Simulation summary

Within B3LYP-D4/C-PCM, Si–N bond scission by aqueous HF/HCl in the SiN_x model cluster Si(NHSiH3)(OH)2-NHSiH3 (associative mechanism, 3 additional explicit waters, preformed etchant complex at 1 mol/L) (remark: this method missed its lab check; ωB97M-V's Si-N barriers are far below those from measured etch rates) is found to have an increase in Gibbs energy at 25 °C across the pair of points setting the barrier in ωB97M-V of 40.3 kJ/mol. Within B3LYP-D4/C-PCM, the aqueous cleavage of the Si-Ge bond of SiH2(GeH3)-GeH3 (a cluster model of SiGe) by HF (no further explicit waters, etchant at 1 mol/L, direct path with no adduct) (remark: this method missed its lab check; ωB97M-V's barriers for Ge and SiGe are far above those from measured etch rates) is found to have an increase in Gibbs energy at 25 °C across the pair of points setting the barrier in ωB97M-V of 180.4 kJ/mol. acidic Si–O hydrolysis (cluster: Si(OH)2F-OSi(OH)3, model for: SiO2, etchant: aq. H3O⁺) (no extra explicit waters, [etchant] = 1 mol/L, by an associative mechanism) was studied in B3LYP-D4/C-PCM (remark: this method missed its lab check; with so few waters the barrier may be far off), where its increase in Gibbs energy at 25 °C across the pair of points setting the barrier in ωB97M-V equals 117.3 kJ/mol. Within B3LYP-D4/C-PCM, the aqueous oxidation of the Si-Si bond of SiH(OH)-SiH2 in the ring SiH(OH)(SiH2)5 (a cluster model of amorphous silicon) by HO2⁻ (3 additional explicit water molecules, 1 M etchant, stepwise oxidation) (remark: this method missed its lab check) is found to have an increase in Gibbs energy at 25 °C across the pair of points setting the barrier in ωB97M-V of 42.8 kJ/mol.